First-principles data

PET-OMAD-S (machine-learned potential) gives tetragonal Ba2SrGa (No. 123) a cell volume per atom of 43.2 Å³/atom.

hybrid DFT (HSE06) predicts that the (100) face of tetragonal SrAg2GaGe (No. 107) (9.0 Å slab) has an electron work function of 3.45 eV.

hybrid DFT (HSE06) gives the (100) face of tetragonal Mn4RhCo3 (No. 139) (6.1 Å slab) an electron work function of 4.10 eV.

DFT-PBEsol gives Ti substituting for Mo in D019 MoCo3 (P63/mmc) (1 in 6) a unit-cell parameter a of 5.032 Å, a lattice parameter c of 4.029 Å, an average of the 12 shortest interatomic distances from the doping site of 2.523 Å and a relative change in volume per atom of -0.315 %.

hybrid DFT (HSE06) predicts that the (110) face of orthorhombic MgLa2O4 (No. 64) (5.0 Å slab) has an E_surf of 1.07 J/m2.

N12 predicts that the Ni_Pt defect (site 2 of 5) in tetragonal VPt12Zn3 (No. 123) (x_Ni = 8.33%) has a near-Fermi-level density of states (DOS, window half-width ≈ 0.4 eV) of 0.873 states/eV per atom.

DFT-PBEsol gives a (110) thin film of Sc3GaO (around 13 Å in thickness, indices relative to the ordered structure's axes, outermost Sc exchanged for Bi) a near-Fermi-level density of states (DOS, window half-width ≈ 0.2 eV) of 0.452 states/eV per atom.

r²SCAN+rVV10 predicts that a two-dimensional crystal of trigonal HgGaTeI (No. 156) (1 layer thick) has an enthalpy of formation of -0.39 eV/atom.

BEEF-vdW predicts that the neutral Ga_Co defect in tetragonal Zr4CoGa (No. 124) (24-atom simulation cell) has a near-Fermi-level density of states (DOS, window half-width ≈ 0.4 eV) of 1.248 states/eV per atom.

DFT-PBEsol predicts that the Cu_Zn defect in tetragonal V2Ir3Zn (No. 123) (on 1 of 4 sublattice sites) has a ΔE_sub of 0.70 eV.

MS-PBEl predicts that the neutral V_P defect (site 2 of 2) in monoclinic Ga3Al2P2As3 (No. 8) (pure-element reservoirs, 30-atom supercell) (remark: doubtful: it includes the strain energy of another functional's geometry) has a formation enthalpy of 3.65 eV.

mBEEF gives CaCdNb4O12 (C2/m) (remark: doubtful: it includes the strain energy of another functional's geometry) an enthalpy of formation of -2.85 eV/atom.

BLYP predicts that the neutral Hf_Ca defect (site 1 of 2) in monoclinic Ca2HfZrSb4 (No. 10) (pure-element reservoirs, 32-atom supercell) (remark: doubtful: it includes the strain energy of another functional's geometry) has a formation enthalpy of 1.63 eV.

BLYP gives Cu substituting for Ru (site 1 of 4) in Ru7Ir3 (P-6m2) (14.3% Cu) a near-Fermi-level density of states (DOS, window half-width ≈ 0.4 eV) of 1.059 states/eV per atom.

DFT-PBEsol gives the Pd_Fe defect in tetragonal FeIr3 (No. 123) (on 1 of 8 sublattice sites) (remark: doubtful) a net spin magnetisation per cell of 1.18 Bohr magnetons.

PBEsol+DMFT predicts that tetragonal LuFe2Si2 (No. 139) has a maximum PM-phase persistent d-shell moment of 0.360 Bohr magnetons, an instantaneous d-shell moment (maximum over sites) of 1.698 Bohr magnetons and a quasiparticle mass enhancement 1/Z of 1.435.